DFT results

α-cristobalite SiO2(101) with 4.9 single silanols per nm², band of the O-H stretch of OH bonded to Si (2 modes per cell) at the reacting site before the step O-H* + Ru(EtCp)(dmpd) → O-Ru(EtCp)* + Hdmpd (dmpd = 2,4-dimethylpentadienyl), 1.6 nm² cell / r2SCAN+rVV10 (remark: such values missed their lab check in r2SCAN+rVV10) / harmonic wavenumber (intensity-weighted mean) 3773 cm-1 / anharmonic wavenumber (Morse estimate) 3582 cm-1 / harmonic wavenumber with D in place of H 2747 cm-1
Si(001)-2×1 with all other surface sites capped by H, band of the symmetric Ge-H stretch of GeH3 bonded to Ge (one mode per cell) at the reacting site before the step GeH3* → GeH* + H2(g) (at the two atoms of one dimer (Ge-GeH3 and Ge-H)), slab model with a cell area of 2.4 nm² / r2SCAN+rVV10 / harmonic wavenumber 2125 cm-1 / anharmonic wavenumber (Morse estimate) 2048 cm-1 / harmonic wavenumber with D in place of H 1506 cm-1